Computed values

compound; system; method; hole effective mass (harmonic mean over directions) [m_0]
rock-salt baria; at a pressure of 4 GPa; PBE+SOC; 0.948